{"compound": "Ge (Fd-3m) with Bi on 0.781% of the Ge sites (3.4×10²⁰ cm⁻³)", "system": "periodic array of neutral dopants, at the undoped r2SCAN lattice, no spin-orbit coupling, conduction band edge taken at L", "method": "TASK on r2SCAN geometries", "remark": "not checked against measurements", "shift of the valence band edge on doping (aligned at the host's cores) [eV]": -0.020, "spectral weight kept by the valence band edge [%]": 100, "share of the valence band edge on Bi [%]": 1.1, "shift of the conduction band edge on doping (aligned at the host's cores) [eV]": -0.055, "spectral weight kept by the conduction band edge [%]": 95, "share of the conduction band edge on Bi [%]": 1.9}
{"compound": "Ge (Fd-3m) with Si on 3.12% of the Ge sites (1.4×10²¹ cm⁻³)", "system": "periodic array of neutral dopants, at the undoped r2SCAN lattice, no spin-orbit coupling, conduction band edge taken at L", "method": "TASK on r2SCAN geometries", "remark": "not checked against measurements", "shift of the valence band edge on doping (aligned at the host's cores) [eV]": -0.019, "spectral weight kept by the valence band edge [%]": 100, "share of the valence band edge on Si [%]": 1.9, "shift of the conduction band edge on doping (aligned at the host's cores) [eV]": 0.009, "spectral weight kept by the conduction band edge [%]": 99, "share of the conduction band edge on Si [%]": 2.6}
{"compound": "Al-substituted SiGe (F-43m, Si-site dopant fraction 6.25%, dopant concentration 1.5×10²¹ cm⁻³)", "system": "neutral dopants arranged periodically in an ordered alloy, fixed undoped r2SCAN cell, without spin-orbit interaction", "method": "HSE06 on r2SCAN geometries", "remark": "not checked against measurements", "shift of the valence band edge on doping (aligned at the host's cores) [eV]": 0.171, "spectral weight kept by the valence band edge [%]": 96, "share of the valence band edge on Al [%]": 3.2, "shift of the conduction band edge on doping (aligned at the host's cores) [eV]": 0.073, "spectral weight kept by the conduction band edge [%]": 99, "share of the conduction band edge on Al [%]": 1.9}
{"compound": "Al-substituted SiGe (F-43m, Ge-site dopant fraction 6.25%, dopant concentration 1.5×10²¹ cm⁻³)", "system": "neutral dopants arranged periodically in an ordered alloy, fixed undoped r2SCAN cell, without spin-orbit interaction", "method": "HSE06 on r2SCAN geometries", "remark": "not checked against measurements", "shift of the valence band edge on doping (aligned at the host's cores) [eV]": 0.162, "spectral weight kept by the valence band edge [%]": 96, "share of the valence band edge on Al [%]": 3.4, "shift of the conduction band edge on doping (aligned at the host's cores) [eV]": 0.066, "spectral weight kept by the conduction band edge [%]": 98, "share of the conduction band edge on Al [%]": 1.8}
{"compound": "heavily doped SiGe (F-43m) with 3.12% substitution of Si by Bi ([Bi] = 7.3×10²⁰ cm⁻³)", "system": "neutral dopants arranged periodically in an ordered alloy, fixed undoped r2SCAN cell, without spin-orbit interaction", "method": "LAK on r2SCAN geometries", "remark": "not checked against measurements", "shift of the valence band edge on doping (aligned at the host's cores) [eV]": -0.017, "spectral weight kept by the valence band edge [%]": 98, "share of the valence band edge on Bi [%]": 3.1, "shift of the conduction band edge on doping (aligned at the host's cores) [eV]": -0.087, "spectral weight kept by the conduction band edge [%]": 80, "share of the conduction band edge on Bi [%]": 6.3}
{"compound": "monoclinic β-Ga2O3 (C2/m) with 4.17% of the Ga atoms replaced by Sn (1.6×10²¹ cm⁻³)", "system": "dopants: neutral and periodic, site neighbors: 6 O, lattice: undoped r2SCAN, site symmetry: m, SOC: off", "method": "HSE06 on r2SCAN geometries", "remark": "not checked against measurements", "shift of the valence band edge on doping (aligned at the host's cores) [eV]": -0.063, "spectral weight kept by the valence band edge [%]": 96, "share of the valence band edge on Sn [%]": 0.1, "shift of the conduction band edge on doping (aligned at the host's cores) [eV]": -0.312, "spectral weight kept by the conduction band edge [%]": 98, "share of the conduction band edge on Sn [%]": 5.7}
{"compound": "monoclinic β-Ga2O3 (C2/m) with 4.17% of the Ga atoms replaced by Al (1.6×10²¹ cm⁻³)", "system": "dopants: neutral and periodic, site neighbors: 6 O, lattice: undoped r2SCAN, site symmetry: m, SOC: off", "method": "HSE06 on r2SCAN geometries", "remark": "not checked against measurements; another form is close in energy, and other methods may prefer it", "shift of the valence band edge on doping (aligned at the host's cores) [eV]": 0.021, "spectral weight kept by the valence band edge [%]": 99, "share of the valence band edge on Al [%]": 0.0, "shift of the conduction band edge on doping (aligned at the host's cores) [eV]": 0.044, "spectral weight kept by the conduction band edge [%]": 100, "share of the conduction band edge on Al [%]": 1.0}
{"compound": "F-43m 3C-SiC with As impurities filling 6.25% of the C sites (N_As = 3.0×10²¹ cm⁻³)", "system": "periodic dopants in charge state q = 0, undoped lattice parameters from r2SCAN, w/o SOC", "method": "r2SCAN", "remark": "not checked against measurements", "shift of the valence band edge on doping (aligned at the host's cores) [eV]": 0.136, "spectral weight kept by the valence band edge [%]": 84, "share of the valence band edge on As [%]": 14, "shift of the conduction band edge on doping (aligned at the host's cores) [eV]": -0.200, "spectral weight kept by the conduction band edge [%]": 98, "share of the conduction band edge on As [%]": 4.0}
{"compound": "3C-SiC (F-43m) with Al on 0.926% of the Si sites (4.5×10²⁰ cm⁻³)", "system": "periodic array of neutral dopants, at the undoped r2SCAN lattice, no spin-orbit coupling", "method": "LAK on r2SCAN geometries", "remark": "not checked against measurements", "shift of the valence band edge on doping (aligned at the host's cores) [eV]": 0.050, "spectral weight kept by the valence band edge [%]": 91, "share of the valence band edge on Al [%]": 1.4, "shift of the conduction band edge on doping (aligned at the host's cores) [eV]": 0.024, "spectral weight kept by the conduction band edge [%]": 100, "share of the conduction band edge on Al [%]": 0.4}
{"compound": "monoclinic β-Ga2O3 (C2/m) with 4.17% of the Ga atoms replaced by B (1.6×10²¹ cm⁻³)", "system": "dopants: neutral and periodic, site neighbors: 4 O, lattice: undoped r2SCAN, site symmetry: m, SOC: off", "method": "r2SCAN", "remark": "not checked against measurements; another form is close in energy, and other methods may prefer it", "shift of the valence band edge on doping (aligned at the host's cores) [eV]": 0.030, "spectral weight kept by the valence band edge [%]": 73, "share of the valence band edge on B [%]": 0.0, "shift of the conduction band edge on doping (aligned at the host's cores) [eV]": 0.035, "spectral weight kept by the conduction band edge [%]": 97, "share of the conduction band edge on B [%]": 0.7}
{"compound": "4H-SiC (P63mc) with Al on 2.78% of the Si sites (1.3×10²¹ cm⁻³)", "system": "periodic array of neutral dopants, site beside 4 C (hexagonal), at the undoped r2SCAN lattice, site symmetry 3m, no spin-orbit coupling", "method": "LAK on r2SCAN geometries", "remark": "not checked against measurements; another form is close in energy, and other methods may prefer it", "shift of the valence band edge on doping (aligned at the host's cores) [eV]": 0.110, "spectral weight kept by the valence band edge [%]": 89, "share of the valence band edge on Al [%]": 2.6, "shift of the conduction band edge on doping (aligned at the host's cores) [eV]": 0.067, "spectral weight kept by the conduction band edge [%]": 99, "share of the conduction band edge on Al [%]": 0.8}
{"compound": "InGaZnO4 (R3m) with Sn on 25% of the Zn sites (3.1×10²¹ cm⁻³)", "system": "crystal with Ga and Zn in separate layers, periodic array of neutral dopants, at the undoped r2SCAN lattice, no spin-orbit coupling", "method": "TASK on r2SCAN geometries", "remark": "not checked against measurements", "shift of the valence band edge on doping (aligned at the host's cores) [eV]": -0.390, "spectral weight kept by the valence band edge [%]": 77, "share of the valence band edge on Sn [%]": 0.6}
{"compound": "F-43m 3C-SiC with Te impurities filling 6.25% of the Si sites (N_Te = 3.0×10²¹ cm⁻³)", "system": "periodic dopants in charge state q = 0, undoped lattice parameters from r2SCAN, w/o SOC", "method": "r2SCAN", "remark": "not checked against measurements", "shift of the valence band edge on doping (aligned at the host's cores) [eV]": -0.210, "spectral weight kept by the valence band edge [%]": 97, "share of the valence band edge on Te [%]": 1.7, "shift of the conduction band edge on doping (aligned at the host's cores) [eV]": -0.349, "spectral weight kept by the conduction band edge [%]": 97, "share of the conduction band edge on Te [%]": 18}
{"compound": "2H-phase MoTe2 (P63/mmc) with 2.08% As-for-Te substitution (dopant concentration 5.4×10²⁰ cm⁻³)", "system": "bulk layered compound, periodic impurities in the neutral charge state, lattice vectors from r2SCAN+rVV10 before doping, SOC off", "method": "LAK on r2SCAN+rVV10 geometries", "remark": "not checked against measurements", "shift of the valence band edge on doping (aligned at the host's cores) [eV]": 0.132, "spectral weight kept by the valence band edge [%]": 77, "share of the valence band edge on As [%]": 5.4, "spin splitting of the valence band edge (minority minus majority) [eV]": 0.087, "shift of the conduction band edge on doping (aligned at the host's cores) [eV]": 0.030, "spectral weight kept by the conduction band edge [%]": 98}
{"compound": "4H-SiC (P63mc) with Ge on 6.25% of the Si sites (3.0×10²¹ cm⁻³)", "system": "periodic array of neutral dopants, site beside 4 C (hexagonal), at the undoped r2SCAN lattice, site symmetry 3m, no spin-orbit coupling", "method": "HSE06 on r2SCAN geometries", "remark": "not checked against measurements; another form is close in energy, and other methods may prefer it", "shift of the valence band edge on doping (aligned at the host's cores) [eV]": 0.030, "spectral weight kept by the valence band edge [%]": 97, "share of the valence band edge on Ge [%]": 3.4, "shift of the conduction band edge on doping (aligned at the host's cores) [eV]": 0.064, "spectral weight kept by the conduction band edge [%]": 98, "share of the conduction band edge on Ge [%]": 2.6}
{"compound": "InGaZnO4:Zr (R3m, 25% substitution on the In site, [Zr] = 3.1×10²¹ cm⁻³)", "system": "layered Ga/Zn ordering, periodically repeated neutral impurities, r2SCAN lattice of the pure host crystal, spin-orbit coupling not included", "method": "TASK on r2SCAN geometries", "remark": "not checked against measurements", "shift of the valence band edge on doping (aligned at the host's cores) [eV]": -0.029, "spectral weight kept by the valence band edge [%]": 98, "share of the valence band edge on Zr [%]": 0.0, "shift of the conduction band edge on doping (aligned at the host's cores) [eV]": 0.067, "spectral weight kept by the conduction band edge [%]": 93, "share of the conduction band edge on Zr [%]": 1.5}
{"compound": "4H-SiC (P63mc) with a substitutional As concentration of 3.0×10²¹/cm³ (6.25% of Si lattice sites)", "system": "neutral dopant in a periodic supercell, quasi-cubic site with 4 C neighbors, undoped r2SCAN lattice parameters, 3m site symmetry, without SOC", "method": "HSE06 on r2SCAN geometries", "remark": "not checked against measurements; another form is close in energy, and other methods may prefer it", "shift of the valence band edge on doping (aligned at the host's cores) [eV]": -0.086, "spectral weight kept by the valence band edge [%]": 96, "share of the valence band edge on As [%]": 0.8, "shift of the conduction band edge on doping (aligned at the host's cores) [eV]": -0.204, "spectral weight kept by the conduction band edge [%]": 99, "share of the conduction band edge on As [%]": 8.7}
{"compound": "Be-substituted InP (F-43m, In-site dopant fraction 6.25%, dopant concentration 1.2×10²¹ cm⁻³)", "system": "periodic doping, neutral charge state, lattice vectors held at pristine r2SCAN+rVV10 values, SOC off", "method": "r2SCAN", "remark": "not checked against measurements", "shift of the valence band edge on doping (aligned at the host's cores) [eV]": 0.064, "spectral weight kept by the valence band edge [%]": 96, "share of the valence band edge on Be [%]": 0.7, "shift of the conduction band edge on doping (aligned at the host's cores) [eV]": 0.089, "spectral weight kept by the conduction band edge [%]": 99, "share of the conduction band edge on Be [%]": 1.4}
{"compound": "Mo-doped ZnO (P63mc, 2.78% of Zn sites substituted, 1.2×10²¹ cm⁻³)", "system": "ordered doping, neutral 3m-symmetry centers, lattice parameters constrained to undoped r2SCAN values, excluding spin-orbit coupling", "method": "HSE06 on r2SCAN geometries", "remark": "not checked against measurements", "shift of the valence band edge on doping (aligned at the host's cores) [eV]": -0.022, "spectral weight kept by the valence band edge [%]": 81, "share of the valence band edge on Mo [%]": 0.1, "spin splitting of the valence band edge (minority minus majority) [eV]": 0.043, "shift of the conduction band edge on doping (aligned at the host's cores) [eV]": -0.248, "spectral weight kept by the conduction band edge [%]": 97}
{"compound": "C-doped Si (Fd-3m, 3.12 at.% substitutional C, 1.5×10²¹ cm⁻³)", "system": "periodic dopants in charge state q = 0, undoped lattice parameters from r2SCAN, w/o SOC", "method": "LAK on r2SCAN geometries", "remark": "not checked against measurements", "shift of the valence band edge on doping (aligned at the host's cores) [eV]": 0.006, "spectral weight kept by the valence band edge [%]": 93, "share of the valence band edge on C [%]": 2.7, "shift of the conduction band edge on doping (aligned at the host's cores) [eV]": 0.016, "spectral weight kept by the conduction band edge [%]": 93, "share of the conduction band edge on C [%]": 3.3}
{"compound": "Ga-doped Si (Fd-3m, 3.12 at.% substitutional Ga, 1.5×10²¹ cm⁻³)", "system": "periodic dopants in charge state q = 0, undoped lattice parameters from r2SCAN, w/o SOC", "method": "LAK on r2SCAN geometries", "remark": "not checked against measurements", "shift of the valence band edge on doping (aligned at the host's cores) [eV]": 0.229, "spectral weight kept by the valence band edge [%]": 92, "share of the valence band edge on Ga [%]": 8.7, "shift of the conduction band edge on doping (aligned at the host's cores) [eV]": 0.118, "spectral weight kept by the conduction band edge [%]": 98, "share of the conduction band edge on Ga [%]": 2.9}
{"compound": "heavily doped SiGe (F-43m) with 0.926% substitution of Si by Al ([Al] = 2.2×10²⁰ cm⁻³)", "system": "neutral dopants arranged periodically in an ordered alloy, fixed undoped r2SCAN cell, without spin-orbit interaction", "method": "TASK on r2SCAN geometries", "remark": "not checked against measurements", "shift of the valence band edge on doping (aligned at the host's cores) [eV]": 0.039, "spectral weight kept by the valence band edge [%]": 98, "share of the valence band edge on Al [%]": 0.7, "shift of the conduction band edge on doping (aligned at the host's cores) [eV]": 0.017, "spectral weight kept by the conduction band edge [%]": 99, "share of the conduction band edge on Al [%]": 0.2}
{"compound": "P63mc 4H-SiC with 0.781% substitution of Si by Sb (3.8×10²⁰ cm⁻³)", "system": "neutral dopant in a periodic supercell, hexagonal site with 4 C neighbors, undoped r2SCAN lattice parameters, 3m site symmetry, without SOC", "method": "r2SCAN", "remark": "not checked against measurements; another form is close in energy, and other methods may prefer it", "shift of the valence band edge on doping (aligned at the host's cores) [eV]": -0.016, "spectral weight kept by the valence band edge [%]": 100, "share of the valence band edge on Sb [%]": 0.2, "shift of the conduction band edge on doping (aligned at the host's cores) [eV]": -0.040, "spectral weight kept by the conduction band edge [%]": 96, "share of the conduction band edge on Sb [%]": 4.2}
{"compound": "2H-MoTe2 (P63/mmc) with Nb on 12.5% of the Mo sites (1.6×10²¹ cm⁻³)", "system": "bulk layered crystal, periodic array of neutral dopants, at the undoped r2SCAN+rVV10 lattice, no spin-orbit coupling", "method": "r2SCAN on r2SCAN+rVV10 geometries", "remark": "not checked against measurements", "shift of the valence band edge on doping (aligned at the host's cores) [eV]": 0.138, "spectral weight kept by the valence band edge [%]": 94, "share of the valence band edge on Nb [%]": 8.6, "shift of the conduction band edge on doping (aligned at the host's cores) [eV]": 0.080, "spectral weight kept by the conduction band edge [%]": 94, "share of the conduction band edge on Nb [%]": 3.7}